DFT results

BaPt2P3 (P21/c) | r2SCAN | number of 5p electrons per barium atom in filled states: 6.0 | mean energy of the filled barium 5p states measured from the valence band edge: -13.65 eV | number of 5d electrons per platinum atom in filled states: 8.9 | mean energy of the filled platinum 5d states measured from the valence band edge: -3.70 eV | number of 3p electrons per phosphorus atom in filled states: 3.8 | mean energy of the filled phosphorus 3p states measured from the valence band edge: -3.97 eV
monoclinic Cu3MnO6 (P2_1/c) | r2SCAN+U | number of 3d electrons per copper atom in filled states: 9.1 | mean energy of the filled copper 3d states measured from the valence band edge: -4.16 eV | number of 3d electrons per manganese atom in filled states: 4.8 | mean energy of the filled manganese 3d states measured from the valence band edge: -4.18 eV | number of 2p electrons per oxygen atom in filled states: 5.0 | mean energy of the filled oxygen 2p states measured from the valence band edge: -3.20 eV
cubic GaNiSc2 (Fm-3m) | r2SCAN | number of 4p electrons per gallium atom in filled states: 2.8 | normalized first moment of the occupied Ga 4p projected density of states about E_F: -2.29 eV
monoclinic CuScSnTe3 (C2/m) | r2SCAN+rVV10 | number of 3d electrons per copper atom in filled states: 9.8 | mean energy of the filled copper 3d states measured from the valence band edge: -2.56 eV | number of 3d electrons per scandium atom in filled states: 1.7 | mean energy of the filled scandium 3d states measured from the valence band edge: -2.73 eV | number of 5s electrons per tin atom in filled states: 1.9 | mean energy of the filled tin 5s states measured from the valence band edge: -6.48 eV
monoclinic Ir4Nb3V (P2/m) | r2SCAN | number of 4d electrons per niobium atom in filled states: 4.2 | normalized first moment of the occupied Nb 4d projected density of states about E_F: -2.85 eV | number of 3d electrons per vanadium atom in filled states: 3.8 | normalized first moment of the occupied V 3d projected density of states about E_F: -2.05 eV | number of 5d electrons per iridium atom in filled states: 7.9 | normalized first moment of the occupied Ir 5d projected density of states about E_F: -3.31 eV
monoclinic ordered Cs1.5Li0.5UTe3 (C2/m) | r2SCAN+rVV10 | number of 5p electrons per cesium atom in filled states: 6.0 | normalized first moment of the occupied Cs 5p projected density of states about E_F: -9.26 eV | number of 6d electrons per uranium atom in filled states: 2.4 | number of 5f electrons per uranium atom in filled states: 2.9 | normalized first moment of the occupied U 5f projected density of states about E_F: -0.83 eV | number of 5s electrons per tellurium atom in filled states: 1.7
celecoxib form III (C17H14F3N3O2S) | r2SCAN+rVV10 | number of 2p electrons per nitrogen atom in filled states: 3.6 | mean energy of the filled nitrogen 2p states measured from the valence band edge: -5.07 eV | number of 3p electrons per sulfur atom in filled states: 1.6 | mean energy of the filled sulfur 3p states measured from the valence band edge: -7.53 eV | number of 2p electrons per fluorine atom in filled states: 5.2 | mean energy of the filled fluorine 2p states measured from the valence band edge: -6.29 eV
Tl3Fe2S4 (Pnma) | r2SCAN | number of 6s electrons per thallium atom in filled states: 1.8 | mean energy of the filled thallium 6s states measured from the valence band edge: -4.67 eV | number of 6p electrons per thallium atom in filled states: 1.0 | number of 3d electrons per iron atom in filled states: 6.3 | mean energy of the filled iron 3d states measured from the valence band edge: -3.40 eV | number of 3p electrons per sulfur atom in filled states: 4.8
orthorhombic Al4FeNiY2 (Amm2) | r2SCAN | number of 4d electrons per yttrium atom in filled states: 2.2 | normalized first moment of the occupied Y 4d projected density of states about E_F: -2.11 eV | number of 3d electrons per iron atom in filled states: 6.8 | normalized first moment of the occupied Fe 3d projected density of states about E_F: -2.21 eV | number of 3d electrons per nickel atom in filled states: 8.9 | normalized first moment of the occupied Ni 3d projected density of states about E_F: -2.12 eV
schafarzikite-type NiO4Sb2 | r2SCAN+U | number of 2p electrons per oxygen atom in filled states: 5.1 | mean energy of the filled oxygen 2p states measured from the valence band edge: -3.36 eV
orthorhombic Al2FeGaHf3Rh2 (Imm2) | r2SCAN | number of 4s electrons per gallium atom in filled states: 1.1 | normalized first moment of the occupied Ga 4s projected density of states about E_F: -6.96 eV | number of 4p electrons per gallium atom in filled states: 2.4 | normalized first moment of the occupied Ga 4p projected density of states about E_F: -3.02 eV | number of 3p electrons per aluminum atom in filled states: 2.3 | normalized first moment of the occupied Al 3p projected density of states about E_F: -3.01 eV
rhombohedral F3SSr3 (R-3) | r2SCAN | number of 3p electrons per sulfur atom in filled states: 5.4 | mean energy of the filled sulfur 3p states measured from the valence band edge: -3.73 eV | number of 2p electrons per fluorine atom in filled states: 5.8 | mean energy of the filled fluorine 2p states measured from the valence band edge: -7.23 eV
tetragonal tantalum disilicide (TaSi2) (I4/mmm) | r2SCAN | number of 5d electrons per tantalum atom in filled states: 4.4 | normalized first moment of the occupied Ta 5d projected density of states about E_F: -2.49 eV | number of 3p electrons per silicon atom in filled states: 2.7 | normalized first moment of the occupied Si 3p projected density of states about E_F: -3.82 eV
trigonal BiNi2Se3 (P-3m1) | r2SCAN | number of 4p electrons per selenium atom in filled states: 4.5 | normalized first moment of the occupied Se 4p projected density of states about E_F: -3.82 eV
orthorhombic Rh3Ta2Ti (Cmmm) | r2SCAN | number of 3d electrons per titanium atom in filled states: 2.8 | normalized first moment of the occupied Ti 3d projected density of states about E_F: -2.50 eV | number of 5d electrons per tantalum atom in filled states: 3.9 | normalized first moment of the occupied Ta 5d projected density of states about E_F: -2.80 eV | number of 4d electrons per rhodium atom in filled states: 8.2 | normalized first moment of the occupied Rh 4d projected density of states about E_F: -3.37 eV
hexagonal lanthanum indate (LaInO3) (P6_3cm) | r2SCAN | number of 5p electrons per indium atom in filled states: 0.7 | mean energy of the filled indium 5p states measured from the valence band edge: -2.31 eV | number of 2p electrons per oxygen atom in filled states: 4.9 | mean energy of the filled oxygen 2p states measured from the valence band edge: -1.30 eV